DFT results

an unsupported 6-cation-layer (001) slab cleaved from ferroelectric o-ZrO2 (Pca21) (P along [001], double-sided H2O adsorption (4 per face) with 1 H⁺ removed at P+ and re-adsorbed at P−, all per 27 Å² cell) was studied in r²SCAN+rVV10 (remark: not checked against measurements), where its surface energy per unit area (mean of both faces, relative to the crystal and free H2O at 0 K) equals -1.06 J/m², its E_rel w.r.t. monoclinic P21/c bulk and H2O(g) at 0 K equals -258.9 meV per cation and its bulk energy difference ΔE, parent phase minus monoclinic (P21/c) phase equals 34.8 meV per cation.
an unsupported 4-cation-layer (010) slab cleaved from ferroelectric o-Hf0.5Zr0.5O2 (Pca21) (polar axis along c, alternating Hf and Zr planes, 2 H2O adsorbed per 27 Å² surface cell on each side) was studied in r²SCAN+rVV10 (remark: this method missed its lab check), where its surface energy per unit area (mean of both faces, relative to the crystal and free H2O at 0 K) equals -0.10 J/m² and its E_ads per H2O on the clean slab (negative if exothermic) equals -1.891 eV.